First-principles data

When ZnY (Pm-3m) (on the lattice of MgY) is calculated with PET-OMAD-S (machine-learned potential) (remark: without LO-TO splitting), the top optical phonon is 98 cm⁻¹. We ran HISS on CdY2Ag (P4/mmm) (remark: without LO-TO splitting) and found that its top optical phonon is 154 cm⁻¹. When MgBe5S2Te4 (P3m1) is calculated with DFT-r2SCAN (remark: without LO-TO splitting), the top optical phonon is 611 cm⁻¹. We ran GFN1-xTB (tight binding) on 2H-NbSe2 (P63/mmc) (+1.5% biaxial strain in the (0001) plane) (remark: without LO-TO splitting) and found that its top optical phonon is 257 cm⁻¹. We ran DFT-r2SCAN on Zr2N (I41/amd) (+1.5% biaxial strain in the (001) plane) (remark: without LO-TO splitting) and found that its top optical phonon is 523 cm⁻¹. When AuNO2F6 (P2/m) (at 0.5 GPa) is calculated with HSE06+D3(BJ) (remark: without LO-TO splitting), the top optical phonon is 2522 cm⁻¹. When Ba2CrSbSO5 (I4mm) is calculated with DFT-r2SCAN (remark: without LO-TO splitting), the top optical phonon is 645 cm⁻¹. When Li2CdI4 (P-42m) (-1.2% biaxial strain in the (001) plane) is calculated with DFT (LDA) (remark: without LO-TO splitting), the top optical phonon is 336 cm⁻¹. We ran MEAM (force field) on B2 PdAl (+2.25% shear strain between [110] and [001]) (remark: without LO-TO splitting) and found that its top optical phonon is 271 cm⁻¹. When GeBiTe2Se (C2) (+1% biaxial strain in the (001) plane, other dimensions held) is calculated with rVV10 (remark: without LO-TO splitting), the top optical phonon is 271 cm⁻¹. When LaCO (C2/m) is calculated with DFT-r2SCAN (remark: without LO-TO splitting), the top optical phonon is 1922 cm⁻¹. We ran r²SCAN+D3(BJ)-ATM on NaAl2BiO6 (R3) (on the lattice of NaTi2BiO6) (remark: without LO-TO splitting) and found that its top optical phonon is 640 cm⁻¹. When PtSeSO8 (Cm) is calculated with rVV10 (remark: without LO-TO splitting), the top optical phonon is 1252 cm⁻¹. When CsSbCl6 (R-3) is calculated with DFT-r2SCAN (remark: without LO-TO splitting), the top optical phonon is 323 cm⁻¹. We ran DFT-PBEsol on InAl2GaAsBi3 (Pm) (on the lattice of InAl2GaAsSb3) (remark: without LO-TO splitting) and found that its top optical phonon is 338 cm⁻¹. When Cs2Mg2Si2O7 (P-31m) is calculated with MACE-MPA-0 (machine-learned potential) (remark: without LO-TO splitting), the top optical phonon is 838 cm⁻¹. We ran DFT-PBEsol on HgZn2S3 (P63mc) (remark: without LO-TO splitting) and found that its top optical phonon is 337 cm⁻¹. We ran rVV10 on Hf3SSe4Te (P3m1) (+1% uniaxial strain along [11-20], other dimensions held) (remark: without LO-TO splitting) and found that its top optical phonon is 278 cm⁻¹. We ran DFT-PBEsol on Mg3Pt2Au (P4/mmm) (remark: without LO-TO splitting) and found that its top optical phonon is 317 cm⁻¹. When Cd2MgSeTe2 (Cm) is calculated with DFT-PBEsol (remark: without LO-TO splitting), the top optical phonon is 276 cm⁻¹. When GeSbTe3 (P21/m) is calculated with r²SCAN+rVV10 (remark: without LO-TO splitting), the top optical phonon is 190 cm⁻¹. When Zr2CuHg (P4/mmm) is calculated with PET-OMat-S (machine-learned potential) (remark: without LO-TO splitting), the top optical phonon is 154 cm⁻¹. When Al4Sb3As (R-3m) is calculated with DFT-HSE06 (remark: without LO-TO splitting), the top optical phonon is 283 cm⁻¹. We ran DFT-r2SCAN on Tl3TaSe4 (I-43m) (on the lattice of Tl3TaS4) (remark: without LO-TO splitting) and found that its top optical phonon is 279 cm⁻¹. When davemaoite (CaSiO3) (Pm-3m) (+3% biaxial strain in the (110) plane) is calculated with optPBE-vdW (remark: without LO-TO splitting), the top optical phonon is 673 cm⁻¹. When CaVZnF6 (P312) (+3.6% biaxial strain in the (0001) plane) is calculated with DFT-HSE06 (remark: without LO-TO splitting), the top optical phonon is 427 cm⁻¹. When HfZrS4 (P2/m) (-1% uniaxial strain along [010]) is calculated with HSE06+D3 (remark: without LO-TO splitting), the top optical phonon is 357 cm⁻¹. We ran DFT-r2SCAN on LiGaS2 (I-42d) (remark: without LO-TO splitting) and found that its top optical phonon is 380 cm⁻¹. We ran EAM (force field) on TaMo5 (Cmmm) (remark: without LO-TO splitting) and found that its top optical phonon is 273 cm⁻¹. When SrAl2S4 (I422) is calculated with MACE-MPA-0+D3(BJ) (machine-learned potential) (remark: without LO-TO splitting), the top optical phonon is 510 cm⁻¹. When SnHfSi2O8 (P2/m) is calculated with DFT-PBEsol (remark: without LO-TO splitting), the top optical phonon is 895 cm⁻¹. When Sc2Ag3 (I4/mmm) is calculated with DFT-r2SCAN (remark: without LO-TO splitting), the top optical phonon is 225 cm⁻¹.